First-principles data

[LDA] ordered Mg0.5Cd0.5Se [I-42d, no. 122]: volume per atom = 26.1 A^3/atom
[rev-vdW-DF2] Si2CSn [R3m, no. 160], at 2 GPa: volumetric strain = -3.064 %
[PBE] Si3GeN4SeO [P1, no. 1], +0.75% biaxial strain in the (100) plane: effective mass of electrons = 0.45 m_0
[PBE] MgCoO2 [P3m1] (remark: not the ground state; without LO-TO splitting): highest Γ-point phonon frequency = 527 cm⁻¹